vacuum-separated HfO$_{2}$ (101) slab containing 6 cation planes and constructed from the tetragonal structure (space group P42/nmc), Miller indices based on a 3.6 × 3.6 × 5.2 Å unit cell, unpassivated, 2 In_Hf + 1 V_O per 45 Å² cell, In in the first subsurface cation layer / r²SCAN on r²SCAN+rVV10 geometries (remark: the same calculation in r2SCAN+rVV10 missed its lab check; the doped film is only metastable; the doped film is only metastable with the dopants in the middle; includes a rearrangement of a face with the dopants in the middle) / segregation energy per In atom from the film center, negative if favored -0.394 eV per In